Calculated properties

Compound & Symmetry & Case & Theory & Remark & Result \\
\hline
the aqueous cleavage of the Si-N bond of Si(NH2)2-NH in the ring Si(NH2)2NH(SiH2NH)3 (a cluster model of silicon nitride) by water & - & 3 further explicit waters, in pure water, associative path & r2SCAN-D4/SMD//B3LYP-D4 & this method missed its lab check; the change with temperature is unreliable; ωB97M-V's Si-N barriers are far below those from measured etch rates & log10(k_Eyring/s⁻¹) per bond at 80 °C in pure water 0.5; log10(k_Eyring/s⁻¹) per bond at 160 °C in pure water 1.1 \\
GaAs (F-43m) at a substitutional P doping level of 6.9×10²⁰ cm⁻³ (As-site dopant fraction x = 3.12%) & - & neutral dopants arranged periodically, cell fixed to the undoped r2SCAN cell & DFT-r2SCAN & - & mean lattice strain Δa/a on cell relaxation -0.124 %; (Δa/a)/N_dopant -1.80 Å^3 \\
Sn(NMe2)4 adsorbed on Si(100)-(2×1), with one F on each dimer atom & - & coverage 0.85 per nm², reacted: split into SnC6H18N3F (with F from the surface, unbound) and C2H6N (on Si), 1 Sn-N bond opened & ωB97M-V//r2SCAN+rVV10 & not checked against measurements; other products may be lower & energy of reactive adsorption from the gas phase, negative for exothermic adsorption -1.53 eV \\
alpha-aluminium oxide & R-3c & V(O)-La(Al) complex, most stable configuration of each charge state & DFT-r2SCAN & not checked against measurements & minimum principal component of the elastic dipole tensor for q = 0 (positive = expansive) 14.4 eV; middle principal value of the elastic dipole tensor P_ij at q = 0 (positive = expands the crystal) 27.7 eV; elastic dipole tensor, max. principal value (q = 0, > 0 for expansion) 28.2 eV \\
amorphous mixed oxide of indium, gallium and zinc in the atomic proportions 2:1:3 & - & O atom (bonded to 1 In and 3 Zn; 2.79 Å from the defect) at interstitial H (charge -1; as H on metal; nearest metals Zn at 1.7 Å, Zn at 1.7 Å, Zn at 2.6 Å, Zn at 2.7 Å and Zn at 3.0 Å) & DFT-r2SCAN & such values missed their lab check; a learned potential made the glass; usually not the lowest form at this charge; includes a lasting rearrangement of the glass & ¹⁷O quadrupole coupling constant (C_Q) -1.75 MHz; EFG asymmetry parameter η 0.52 \\
Zn monomer at a close-packed step on Ta(110) & - & - & transition-state theory on PBEsol & the same calculation in r2SCAN+rVV10 missed its lab check on barriers; the prefactor is assumed, and may be tenfold off & rate constant k(25 °C) per path for descent of the step by the exchange mechanism 0.0013 s⁻¹; rate constant k(100 °C) per path for descent of the step by the exchange mechanism 1.3 s⁻¹; rate constant k(250 °C) per path for descent of the step by the exchange mechanism 3700 s⁻¹; rate constant k(400 °C) per path for descent of the step by the exchange mechanism 300000 s⁻¹ \\
hydroxylated (001) surface of monoclinic HfO2 with 7.6 bridging OH groups per nm² & - & surface O atom (bonded to 2 Hf, and to Zr of the adsorbate; 0.1 Å below the adsorbate-free surface's top heavy atom; one of 2 alike) beside reacted ZrCp(NMe2)3 (turned into C11H24N3Zr (with H from the slab, on Hf and O)), adsorbed at a surface density of 0.95 × 10¹⁴ per cm² & r2SCAN on r2SCAN+rVV10 geometries & other products may be lower & ground-state Bader charge of O -1.31 e; Bader charge of O with the core hole (hole charge included) -0.81 e; max–min spread in initial-state O 1s chemical shifts among like atoms 0.26 eV \\
4H-carborundum & - & V(C)-B(Si) complex, 4H polytype, charge state 0, point group Cs & DFT-r2SCAN & - & average distance between the defect B atom and 3 neighboring C atoms 1.639 Å; net spin magnetic moment 1 μB \\
oxidative attack of Br2 on the In–Sb bond of the InCl2(H2O)–SbH2 cluster model of InSb in water & - & extra explicit H2O: 3, etchant: 1 mol/L, reaction type: multistep oxidation & r2SCAN-D4/SMD//B3LYP-D4 & this method missed its lab check; no saddle was found, so a constrained structure stands in for it; in ωB97M-V/SMD it lies below a neighboring minimum, so is no barrier from that side; includes the metal's uptake of water; the metal may hold too few waters & ΔG(TS1) relative to the separated reactants, Sb-Br bond forming and Br-Br bond breaking, 25 °C 21.6 kJ mol⁻¹ \\
(Si, Sn):ZrO2, antipolar orthorhombic Pbca, Si/(all cations) = 3.12%, Sn/(all cations) = 3.12% & - & fully relaxed, single Zr30SiSnO64 SQS & r2SCAN+rVV10 & - & effective coordination number of silicon 4.7; mean bond length at Si sites 1.767 Å; effective coordination number of zirconium 6.8; mean bond length at Zr sites 2.147 Å; effective coordination number of tin 6.7; mean bond length at Sn sites 2.124 Å \\
β-Si3N4(0001) covered with OH (6.0 nm⁻²) and NH (6.0 nm⁻²) & - & recoil ejection of H from the surface, T = 0 K, cell area A = 1.50 nm², E_recoil = 5.403 eV, outward and ⊥ surface, H bound to 1 surface N, height −0.69 Å relative to the topmost atom, single trajectory & r2SCAN molecular dynamics & - & perpendicular kinetic energy E_⊥ of H at 38.53 fs 0.24 eV \\
gas-phase reaction Ga(CH3O)2(CH3) + CH3OH → Ga(CH3O)3 + CH4 & - & - & ωB97X-D3(BJ) & - & S(TS) − S(separated reactants) at 298 K and 1 bar on the singlet spin surface -164.5 J/(mol K); zero-point energy of the singlet transition state relative to the separated reactants -7.2 kJ mol⁻¹ \\